Compound  Symmetry  Case  Theory  Remark  Surface energy [J m⁻²]
Tl3VSe4  Pnma  (011) facet  r²SCAN  -  0.13
Cu2BeSnTe4  I-4  (100) facet  r2SCAN+rVV10  -  0.64
LiCu2S2  I-42d  (102) facet  r²SCAN  -  0.46
Ta5GaSn2  I4/mcm  (110) surface  r²SCAN  -  1.90
ZnPo  F-43m  (331) surface  r2SCAN+rVV10  may be polar  0.48
Mg8CuAg7Sb8  F-43m  (331) facet  r2SCAN+rVV10  -  0.92
VMoH4  P4/mmm  (101) facet  r²SCAN  -  1.23
Cr4Ga  R-3m  (11-20) facet  r²SCAN  -  2.14
KZnAs  P63/mmc  (0001) facet  r2SCAN+rVV10  may be polar  0.95
LaInSe2  Amm2  (211) facet  r2SCAN+rVV10  -  0.73
Cs4BaP  P4/nmm  (001) facet  r²SCAN  -  0.06
CO2  P42/mnm  (001) facet  r²SCAN  -  0.06
ZnSnS2  P63mc  (11-22) facet  r²SCAN  -  0.36
LaBeSi  P63/mmc  (10-11) facet  r²SCAN  -  1.33
TlNi4O8  I4/m  (121) surface  r²SCAN  -  1.06
Ag3BiO3  R3c  (10-11) surface  r2SCAN+rVV10  -  0.75
HfO2  Pa-3  (211) facet  r²SCAN  perhaps lowered by a distortion  1.34
InGaAl3BiSb4  R3m  (11-23) surface  r2SCAN+rVV10  -  0.70
Bi2CdO4  P42/mbc  (100) facet  r²SCAN  -  0.52
Fe3CoSi4  P31  (01-11) facet  r²SCAN  -  2.22
LiAl2PS2  Pnnm  (100) facet  r²SCAN  -  0.24
Mg31ZnO32  Pm-3m  (100) facet  r²SCAN  -  1.08
ReSi  P-6m2  (11-21) facet  r²SCAN  -  2.42
InSnSbO6  P42nm  (110) facet  r²SCAN  -  1.26
NbSb3O7  P-1  (110) facet  r²SCAN  -  0.12
Cu2GaO4  R-3m  (11-20) facet  r²SCAN  -  0.61
Sc2HfB4O  R-3m  (0001) surface  r²SCAN  -  2.14
LiAlSi5  Cmc21  (111) facet  r²SCAN  -  0.94
Rh2P  Fm-3m  (100) facet  r²SCAN  -  2.00
Co2Al4O9  P-3c1  (0001) facet, spin-restricted  r²SCAN  -  1.80
Pt2HgCd  I4/mmm  (101) facet  r²SCAN  -  1.13
BaHg5  P6/mmm  (21-30) facet  r²SCAN  -  0.40